* RbLiO in Pnma, #62, As_{O} center, substitution level 1/8: r2SCAN+D3(BJ) total spin moment per cell 1 μB, highest spin magnetic moment among all atomic sites 0.438 μB
* MgNiO₂ in Pmmm, #47, Cu_{Ni} center, substitution level 1/8: SOGGA11 total spin moment per cell 1 μB, highest spin magnetic moment among all atomic sites 1.276 μB